Calculated properties

compound	space group	method	result
TaW2Co2NiB3	P21/c	DFT-r2SCAN	mass density 13.54 g cm⁻³; formation energy with respect to competing phases 11 meV per atom; cohesive energy 6.74 eV per atom; electronic DOS g(EF) 0.25 per eV per atom
Y2Mg2Si2Te	R3m	r2SCAN+rVV10	mass density 3.75 g cm⁻³; formation energy with respect to competing phases 157 meV per atom; cohesive energy 4.20 eV per atom